Computed values

WRu$_{2}$Si (space group P4/mmm) by MVS -> computed bandgap energy 0.00 eV
Hf$_{2}$Ta$_{3}$ (space group C2/m) by GGA-PBEsol -> mean atomic volume 19.0 Å³/atom
MgHOF (space group Pnma), point defect Cl$_{\mathrm{O}}$, 1/8 substitution by SCAN (remark: doubtful: it includes the strain energy of another functional's geometry) -> substitution energy E$_{sub}$ 7.07 eV
ZnTa2O6 (space group P42/mnm), Cr substituting for Zn, 1 in 4 by HSE06 hybrid DFT (remark: doubtful: differences from other cells or methods may come from unequal k-meshes, smearings or other settings) -> highest spin magnetic moment among all atomic sites 3.345 μ_B
SrCu$_{2}$O$_{3}$ (space group Pmmn), point defect Ca$_{\mathrm{Sr}}$, 1/8 substitution by r2SCAN+D4 -> density of states within about 0.4 eV of the Fermi energy 0.298 states/eV per atom
(100)-oriented IrBiSb surface (space group P2$_{1}$/c), film thickness 18.3 Å by GGA-PBEsol -> surface formation energy 0.95 J/m²
(100)-oriented Rh$_{3}$GeBi$_{2}$ surface (space group Cmc2$_{1}$), film thickness 5.8 Å by r2SCAN meta-GGA -> WF 4.26 eV
K$_{2}$NiF$_{6}$ (space group Fm-3m) by HSE06 hybrid DFT -> computed E$_{g}$ (direct) 4.761 eV
(11-20)-oriented Ga$_{2}$BP$_{3}$ surface (space group P3m1), film thickness 5.4 Å by HISS -> computed E$_{g}$ (direct) 0.961 eV
RhSi$_{2}$ (space group Cmce), neutral point defect Si$_{\mathrm{i}}$, 48-atom supercell, Si-rich conditions by MACE-MPA-0 (machine-learned potential) -> E$_{f}$ 1.35 eV
SrCuCo2F8 (space group Cmmm) by GGA-PBEsol -> mean atomic volume 13.2 Å³/atom
MgRuIrSn (space group F-43m), (110) surface, 8.9 Å film by HSE06 hybrid DFT -> computed bandgap energy 0.00 eV
HfPdAgIn (space group F-43m), (110) surface, 4.7 Å film by HSE06 hybrid DFT -> density of states within about 0.2 eV of the Fermi energy 0.517 states/eV per atom
Mg2HgS3 (space group Fdd2), (010) surface, 18.2 Å film by r2SCAN meta-GGA -> surface formation energy 0.47 J/m²
(010)-oriented MgIn$_{2}$ surface (space group Cm), film thickness 5.0 Å by r2SCAN meta-GGA -> surface formation energy 0.49 J/m²
(111)-oriented Cs$_{2}$PoAt$_{6}$ surface (space group Fm-3m), film thickness 13.8 Å by HISS -> computed bandgap energy 2.09 eV
MgZrPtPd (space group F-43m), point defect In$_{\mathrm{Mg}}$, 1/8 substitution by r2SCAN meta-GGA -> substitution energy E$_{sub}$ 0.14 eV
(11-20)-oriented MgIr$_{2}$Zn$_{6}$ surface (space group R-3m), film thickness 7.3 Å by HSE06 hybrid DFT -> WF 4.03 eV
Cd4HgS4Te (space group Cm) by Stillinger-Weber (force field) (remark: without LO-TO splitting) -> highest-frequency Γ mode without LO–TO splitting 372 cm^-1
Mg$_{2}$Sc$_{2}$MnS$_{6}$, thin film exposing the (110) face, with a thickness of about 10 Å, orientation given in the ordered crystal's own axes by BLYP -> ionization potential 4.43 eV
Ag2RhCl6 (space group R-3), neutral Rh vacancy, 36-atom cell by rVV10 -> density of states within about 0.4 eV of the Fermi energy 0.755 states/eV per atom
(100)-oriented BaAgSn surface (space group P4/nmm), film thickness 4.9 Å by r2SCAN meta-GGA -> surface formation energy 0.57 J/m²
Zr$_{4}$Ti$_{4}$Zn$_{4}$Ga$_{3}$Si (space group I222) by GGA-PBEsol -> density of states within about 0.4 eV of the Fermi energy 0.747 states/eV per atom, excess enthalpy over a mechanical mixture of I-4m2 ZrTiZnGa and I-4m2 ZrTiZnSi -2.943 meV/atom
Ag$_{3}$Cu$_{3}$Al (space group R3m) by BEEF-vdW -> density of states within about 0.4 eV of the Fermi energy 0.275 states/eV per atom